Computed values

At the RPA@r²SCAN level, trigonal Cl2 H1 Rb3 [P3̄m1] shows an energy of formation of -1.58 eV per atom. According to optB88-vdW, tetragonal Cu4 Mo1 [I4/mmm] has a density of states within about 0.2 eV of the Fermi level of 0.415 states/eV per atom. According to PBEsol, monoclinic C3 In1 N1 Si3 [Pm] has a lowest optical phonon at the zone centre (negative if imaginary) of 140.3 cm⁻¹, a mean electronic relative permittivity of 7.207 and a long-wavelength refractive index (mean over directions) of 2.684. According to HSE06, tetragonal Br1 Li2 N3 [P4/mbm] has a density of 2.541 g/cm³, a mean distance to the nearest neighbour of 1.930 Å, a lattice constant a of 5.284 Å, a lattice constant c of 6.358 Å and a mean distance from the Li site to its 4 nearest neighbours of 2.458 Å. At the r²SCAN+D3(BJ)-ATM level, orthorhombic Ca2 Te4 Th1 [Cmmm] shows a static permittivity of 12.2. At the PET-MAD-S 1.6 (machine-learned potential) level, BaCaAg2P2 [P-3m1] shows a highest zone-centre vibration of the computed cell of 274.8 cm⁻¹. According to PET-OMAD-S (machine-learned potential), BaPdAlSi2 [I4mm] has a volume of 20.2 Å³ per atom. According to HSE06, hexagonal Al1 C1 O1 Sc1 [P6₃mc] (-1.6% [11̄00] uniaxial strain) has a calculated band gap of 2.05 eV. At the HSE12s level, VNi [P21/m] (-1.6% uniaxial strain along [010]) shows a calculated band gap of 0.00 eV. At the HSE06 level, trigonal ordered Mg₀.₅Cd₀.₅S₀.₅Se₀.₅ [P3m1] (+3% biaxial strain in (0001), no Poisson relaxation) shows a calculated band gap of 2.19 eV. At the LDA level, tetragonal As1 Mg4 P2 Rb1 [P4/mmm] (+1.2% [100] uniaxial strain) shows an energy relative to the unstrained cell of 0.908 meV/atom and a uniaxial stress, positive in tension of 1.043 GPa. At the PBEsol level, monoclinic Br1 S4 Sb2 Sc1 [C2/m] shows a static permittivity of 40.8. According to PET-OMAD-S (machine-learned potential), rhombohedral Al4 As1 N1 Sb2 [R3m] (remark: without LO-TO splitting) has a top optical phonon of 690 cm⁻¹. At the HSE06 level, tetragonal ordered Mg₀.₅Hg₀.₅GeAs₂ [I4̄] (+2.4% [001] uniaxial strain, lateral dimensions fixed) shows a calculated smallest direct gap of 0.532 eV, an energy relative to the unstrained cell of 3.635 meV/atom and a uniaxial stress, positive in tension of 1.924 GPa. According to LDA, trigonal C2 Ge2 Mn3 V1 [P3m1] has a density of states within about 0.2 eV of the Fermi level of 0.708 states/eV per atom, a spin polarisation near the Fermi level of -14.92 % and a largest spin moment on one atom of 1.778 μB. At the r²SCAN level, cubic Cd1 Nb1 Ni1 [F4̄3m] shows a density of states within about 0.2 eV of the Fermi level of 1.514 states/eV per atom, a mean Fermi velocity of 2.216 10⁵ m/s, a Drude plasma energy (mean over directions) of 4.186 eV and a resistivity times mean free path, ρλ (mean over directions) of 8.862 10⁻¹⁶ Ω m².